Calculations on N on O's site near the interface of amorphous HfO2 on amorphous In3GaZn2O8 (0.5 Å into the amorphous In3GaZn2O8 from interface 1, at a site bonded to 1 Ga + 1 Hf + 1 Zn, Fermi level at the VBM of amorphous In3GaZn2O8, against N2 molecules and O2 molecules) with r2SCAN (remark: one site in one model; not checked against measurements) yield an E^f (q = +1) of 4.71 eV and an E^f (q = 0) of 4.85 eV.
Calculations on SiFN(CH₃)₂ on the Mo/Si-terminated (110) surface of tetragonal MoSi₂ with RPBE//rev-vdW-DF2 (remark: the same calculation in rev-vdW-DF2 missed its lab check) yield a formation energy relative to CH₄(g), NH₃(g), SiH₄(g), HF(g) and H₂(g) of 0.58 eV.